{"formula": "AlN", "case": "C substituting for Al, charge +2, spin 1/2, about Cs symmetry, nucleus: Al with 4 N at 1.86 to 1.88 Å, 1.88 Å from the atom with the most spin, mean of 2 alike", "xc": "r²SCAN on HSE06 geometries", "remark": "the isotropic part lacks core polarization", "isotropic ²⁷Al hyperfine coupling a [MHz]": -29.9, "axial ²⁷Al hyperfine coupling b (A∥ = a + 2b) [MHz]": 0.96}
{"formula": "sapphire (Al₂O₃)", "case": "Cu at an interstitial site, charge +3, spin 1, about S6 symmetry, nucleus: Al with 6 O at 1.80 to 2.11 Å, 2.85 Å from the atom with the most spin, mean of 6 alike", "xc": "HSE06", "remark": "the isotropic part lacks core polarization", "isotropic ²⁷Al hyperfine coupling a [MHz]": -2.09, "axial ²⁷Al hyperfine coupling b (A∥ = a + 2b) [MHz]": 0.55}